Simulation summary

With r2SCAN shifted to the HSE06 gap, we obtain for Gd5 La3 O12 in I2_12_12_1 a long-wavelength refractive index of 1.95, a high-frequency dielectric constant ε_∞ of 3.82, a n(589 nm) of 1.99, a birefringence Δn at long wavelengths of 0.004, a 589 nm birefringence of 0.004 and a V-number of 39.
Calculations on Ga2 Mg3 S6 in R3 with r2SCAN shifted to the HSE06 gap yield a long-wavelength refractive index of 2.10, a high-frequency dielectric constant ε_∞ of 4.42, a n(589 nm) of 2.18, a birefringence Δn at long wavelengths of 0.010, a 589 nm birefringence of 0.016 and a V-number of 19.